rhombohedral La4AuAg2Ga (11-20) (space group R-3m, no. 166), t_film = 7.9 Å by LDA => density of electronic states g(E) within roughly 0.2 eV on either side of the Fermi level 1.088 states/eV per atom
IrSbAs, (001) film, about 9 Å thick (on the ordered crystal's own axes), with P for the outermost As by r²SCAN => work function 4.80 eV
monoclinic Ti2VSe6 (space group C2/m, no. 12) by rVV10 => magnetic moment 0.13 Bohr magnetons per atom
HfZr2Ti5N4 (space group Pmm2), C substituting for N (next to 1 Hf and 5 Ti), 1 in 12 by r²SCAN => substitution energy 1.83 eV